r²SCAN+rVV10 run on clean In0.5Ga0.5As(110) surface after uptake of 2.7 Cl atoms/nm², 1.46 nm² supercell (remark: a rebuilt layer, which a real surface needn't reach; the alloy is an ordered stand-in) finished: mean Bader charge before the modification (surface Ga bonded to 1 Cl of the added atoms) = 0.67 e, mean Bader charge after the modification (surface Ga bonded to 1 Cl of the added atoms) = 0.85 e, mean length of the intact back bonds to As before the modification (surface Ga bonded to 1 Cl of the added atoms) = 2.428 Å, mean length of the intact back bonds to As after the modification (surface Ga bonded to 1 Cl of the added atoms) = 2.453 Å
r²SCAN+rVV10 run on initially bare α-quartz SiO2(0001), closed by siloxane bridges, after replacing 1.4 O per nm² by S, 1.44 nm² supercell finished: mean Bader charge before the modification (surface Si bonded to 1 S of the added atoms) = 3.35 e, mean Bader charge after the modification (surface Si bonded to 1 S of the added atoms) = 3.23 e, mean length of the intact back bonds to O before the modification (surface Si bonded to 1 S of the added atoms) = 1.612 Å, mean length of the intact back bonds to O after the modification (surface Si bonded to 1 S of the added atoms) = 1.617 Å
r²SCAN+rVV10 run on hydroxylated tetragonal SrTiO3(001) surface with SrO termination in reconstructed form, carrying OH that bridge two Sr and lattice OH, after 6.6 HF per nm² have adsorbed, 1.21 nm² supercell (remark: a rebuilt layer, which a real surface needn't reach) finished: mean Bader charge before the modification (surface Ti bonded to 1 F of the added atoms) = 2.33 e, mean Bader charge after the modification (surface Ti bonded to 1 F of the added atoms) = 2.32 e, mean length of the intact back bonds to O before the modification (surface Ti bonded to 1 F of the added atoms) = 1.930 Å, mean length of the intact back bonds to O after the modification (surface Ti bonded to 1 F of the added atoms) = 1.920 Å
r²SCAN+rVV10 run on (0001)-oriented AlN with OH (θ = 0.75) and H2O (θ = 0.25) preadsorbed on separate top Al atoms, plus HF adsorbed at an areal density of 2.0 × 10¹⁴ cm⁻², 1.00 nm² supercell (remark: a rebuilt layer, which a real surface needn't reach; the polar slab has an unscreened field; the starting surface has a lower form) finished: mean Bader charge before the modification (lifted surface Al bonded to 1 F of the added atoms) = 2.52 e, mean Bader charge after the modification (lifted surface Al bonded to 1 F of the added atoms) = 2.61 e
r²SCAN+rVV10 run on rearranged, initially bare monoclinic ZrO2(001) surface at an adsorbed HBr coverage of 11.2 nm⁻², 1.07 nm² supercell (remark: a rebuilt layer, which a real surface needn't reach) finished: mean Bader charge before the modification (surface O bonded to 1 H of the added atoms) = -1.27 e, mean Bader charge after the modification (surface O bonded to 1 H of the added atoms) = -1.31 e, mean length of the intact back bonds to Zr before the modification (surface O bonded to 1 H of the added atoms) = 2.021 Å, mean length of the intact back bonds to Zr after the modification (surface O bonded to 1 H of the added atoms) = 2.135 Å
r²SCAN+rVV10 run on initially clean α-Al2O3(0001) surface with 2.9 O atoms per nm² each replaced by 2 Cl, 1.37 nm² supercell (remark: a rebuilt layer, which a real surface needn't reach) finished: mean Bader charge before the modification (lifted surface Al bonded to 2 Cl of the added atoms) = 2.60 e, mean Bader charge after the modification (lifted surface Al bonded to 2 Cl of the added atoms) = 2.53 e
r²SCAN+rVV10 run on clean Nb(110) surface after uptake of 3.3 H atoms/nm², 0.92 nm² supercell finished: mean Bader charge before the modification (surface Nb bonded to 1 H of the added atoms) = -0.10 e, mean Bader charge after the modification (surface Nb bonded to 1 H of the added atoms) = 0.11 e, mean length of the intact back bonds to Nb before the modification (surface Nb bonded to 1 H of the added atoms) = 2.827 Å, mean length of the intact back bonds to Nb after the modification (surface Nb bonded to 1 H of the added atoms) = 2.840 Å
r²SCAN+rVV10 run on initially bare Pd(100), after adsorbing 6.6 Cl per nm², 1.21 nm² cell (remark: its electronic state is in doubt; r2SCAN+rVV10's magnetism here may be an artefact) finished: mean Bader charge before the modification (surface Pd bonded to 2 Cl of the added atoms) = -0.03 e, mean Bader charge after the modification (surface Pd bonded to 2 Cl of the added atoms) = 0.20 e, mean length of the intact back bonds to Pd before the modification (surface Pd bonded to 2 Cl of the added atoms) = 2.745 Å, mean length of the intact back bonds to Pd after the modification (surface Pd bonded to 2 Cl of the added atoms) = 2.755 Å
r²SCAN+rVV10 run on HBr-adsorbed a-InGaZnO4 (12.0 HBr/nm², initially bare surface), 1.16 nm² supercell (remark: a rebuilt layer, which a real surface needn't reach; one patch of a glass that a learned potential made) finished: mean Bader charge before the modification (lifted surface O bonded to 2 H of the added atoms) = -1.22 e, mean Bader charge after the modification (lifted surface O bonded to 2 H of the added atoms) = -1.23 e